{"compound": "Dy2ErIn3Te6", "space_group": "C2/m", "method": "r2SCAN+rVV10", "N(E_F) with SOC [per eV per atom]": 0.017}
{"compound": "LaMgIr2Ga2", "space_group": "P-3m1", "method": "DFT (r2SCAN)", "N(E_F) with SOC [per eV per atom]": 0.34}
{"compound": "In6Ir5", "space_group": "No. 71", "method": "DFT (r2SCAN)", "N(E_F) with SOC [per eV per atom]": 0.34}
{"compound": "BLaNPt", "space_group": "No. 129", "method": "DFT (r2SCAN)", "N(E_F) with SOC [per eV per atom]": 0.29, "cohesive energy including spin-orbit coupling [eV/atom]": 6.24}
{"compound": "Ag2CaPuS4", "space_group": "No. 119", "method": "DFT (r2SCAN)", "N(E_F) with SOC [per eV per atom]": 0.41}
{"compound": "BiPTe2Y4", "space_group": "No. 10", "method": "r2SCAN+rVV10", "N(E_F) with SOC [per eV per atom]": 0.41}
{"compound": "Ce2Rb3Se6Th", "space_group": "No. 12", "method": "r2SCAN+rVV10", "N(E_F) with SOC [per eV per atom]": 0.71}
{"compound": "GeScTe", "space_group": "No. 129", "method": "DFT (r2SCAN)", "N(E_F) with SOC [per eV per atom]": 0.49}